First-principles data

DFT (r2SCAN) run on Ba3Ir (space group P63/mcm), (21-31) surface finished: surface energy γ = 0.33 J m⁻²
r²SCAN+rVV10 run on CaNdAlO4 (space group I4mm), (001) surface (remark: may be polar) finished: surface energy γ = 1.56 J m⁻²